At the PBEsol level, amorphous-phase Ir35Ta65 (melt-quench model) (remark: not fully relaxed; a learned potential made the glass) shows a shortest distance from Ir to the nearest Ir of 2.53 Å, a shortest distance from Ir to the nearest Ta of 2.42 Å and a shortest distance from Ta to the nearest Ta of 2.55 Å.

At the r2SCAN level, an In atom (with a share of the trapped electrons; neighbours O at 2.16, 2.21, 2.22, 2.30 and 2.38 Å; nearest metal Ga at 2.72 Å; 2.41 Å from the defect) at an O vacancy (charge 0; the missing O was bonded to 2 In and 1 Ga; nearest metals Ga at 1.5 Å, In at 2.4 Å, In at 2.5 Å, Zn at 2.9 Å and Ga at 2.9 Å) in amorphous oxide with a metal composition of In:Ga:Zn = 2:3:1 (remark: such values missed their lab check, which had only other elements; a learned potential made the glass) shows a quadrupole coupling C_Q of ¹¹⁵In of 242 MHz and a field-gradient asymmetry η of 0.28.

At the r²SCAN+rVV10 level, the reaction Si-N + CH3OH → Si-OCH3 + H-N of one molecule with one Si-N bond in amorphous SiOCN with 11% H (modelled as Si40O40N18C10H14) (at one 1.78 Å bond picked as typical, with the attacked Si bonded to 1 O, 2 N and 1 C, and the leaving N to 3 Si at angles of 109° and 126° to the bond, at the transition state) (remark: the glass is a bond-switching model; the attacked bond doesn't fully break; a higher saddle may lie on the way) shows a Bader charge of the attacked Si of 3.07 e, a Bader charge of the leaving N of -2.14 e, a Bader charge of the molecule's O of -1.32 e and a Bader charge of the transferred H of 0.55 e.

According to HSE06, a zinc dopant on a hafnium site in hafnon (HfSiO4) (μ_tot(q = -1) = 1 μB, μ_tot(q = -2) = 0 μB) (remark: one charge is never the lowest (negative U); the carrier changes its orbital on the way; such barriers missed their lab check, and real ones can be far lower) has a Marcus capture barrier (hole capture at charge -2) of 0.00 eV.

According to PBEsol on r²SCAN geometries, an Li atom inserted into amorphous HfAl2O5 (net charge +1, Fermi energy at midgap, cell average over ground-state sites) (remark: not checked against measurements; a learned potential made the glass; the glass settled further in some cells) has a solution energy (against bulk Li) of -2.27 eV and a solution energy (against a free Li atom) of -3.95 eV.

At the LAK on r²SCAN geometries level, a Zn atom (with a share of the trapped electrons; neighbours O at 2.00, 2.24 and 2.26 Å; H at 1.67 Å; nearest metal Zn at 2.46 Å; 1.67 Å from the defect) at an O vacancy with one H 2.7 Å away (charge -1; as H on metal; the missing O was bonded to 1 In and 3 Zn; the metals nearest to the vacant site are Zn at 1.6 Å, Zn at 1.8 Å, In at 2.0 Å, Zn at 2.2 Å and Zn at 3.1 Å) in amorphous oxide with a metal composition of In:Ga:Zn = 5:1:6 (remark: such values missed their lab check; a learned potential made the glass; it may ionize in a larger cell; metals trap two of the electrons, and in HSE06 such forms are almost never as stable as charge +1) shows a quadrupole coupling C_Q of ⁶⁷Zn of 10.9 MHz and a field-gradient asymmetry η of 0.56.

According to optB88-vdW//rev-vdW-DF2, the reaction CH3* → CH2* + H* on Al/Co-terminated CoAl(110) precovered with 7.7 CH3 per nm² (0.91 nm² cell) (remark: the same calculation in rev-vdW-DF2 missed its lab check on clean surfaces' barriers; the program warned about an electronic state) has an activation barrier from the adsorbed reactant of 0.56 eV.

At the r²SCAN+rVV10 level, a short-circuited Rh(111)/Hf0.5Zr0.5O2(111)/Rh(111) capacitor with the film in the ferroelectric Pca2_1 phase (6 cation planes thick, ordered alloy, fcc Rh strained to fit the film, abrupt single-domain model, polarization counted from cubic fluorite, polarized from bottom to top, with one O vacancy just under cation plane 3 from the bottom (by its place in the cubic fluorite), on a site that is threefold in the bulk, one per 45 Å², neutral cell, planes counted from the interface that the polarization points away from) (remark: not checked against measurements; the defect may be spread over several sites) shows an out-of-plane polar cation-anion offset in cation plane 1 of -0.18 Å, an out-of-plane polar cation-anion offset in cation plane 2 of -0.15 Å, an out-of-plane polar cation-anion offset in cation plane 3 of 0.16 Å, an out-of-plane polar cation-anion offset in cation plane 4 of 0.17 Å, an out-of-plane polar cation-anion offset in cation plane 5 of 0.19 Å and an out-of-plane polar cation-anion offset in cation plane 6 of 0.25 Å.

At the HSE06 level, Rh on Y's site in rhombohedral YOF (R-3m) (with the pure elements as reservoirs) (remark: a hybrid suits this metal reservoir poorly; not checked against measurements) shows a formation energy with Fermi level in mid gap of 9.22 eV, a most stable charge with Fermi level in mid gap of -1 e, a formation energy with Fermi level at valence band top (charge +3) of 5.85 eV, a formation energy with Fermi level at valence band top (charge +2) of 6.00 eV, a formation energy with Fermi level at valence band top (charge +1) of 7.71 eV and a formation energy with Fermi level at valence band top (charge 0) of 9.83 eV.

According to HSE06 (relaxed in HSE06), the molecular O2 interstitial defect in amorphous GaZnO (Ga/Zn = 1/1) (average over sites adjacent to voids) (remark: a learned potential made the glass; not checked against measurements, and a related check on crystals missed) has an effective correlation energy U of 0.07 eV.

According to r²SCAN+rVV10, an F atom (in F5Mo; bonded to Mo, and to Zn of the surface; F-Mo 2.09 Å, F-surface Zn 1.91 Å) of reacted MoF6 (split into F5MoO (with O from the slab, on Zn) and F (on Zn)) on fluorinated hexagonal (wurtzite) ZnO(10-10) with a surface F density of 11.9 nm⁻² (coverage = 0.75/nm2) (remark: the surface is metastable, as it has a lower form; other products may be lower) has a height above the adsorbate-free surface's top heavy atom of 0.9 Å.

According to rev-vdW-DF2, the band of the O-H stretch of hydrogen-bonded OH bonded to two Hf (one mode per cell) at the reacting site before the step O-H* + SiMe3(NMe2) → O-SiMe3* + HNMe2 on amorphous HfO2 with 6.7 OH per nm² (1.2 nm² cell) (remark: such values missed their lab check in r2SCAN+rVV10; one small patch, and a learned potential made the glass) has a harmonic wavenumber of 3329 cm-1.